{"compound": "NbGaSr3O7", "space_group": "I4mm", "method": "PBEsol", "theoretical band gap [eV]": 0.47}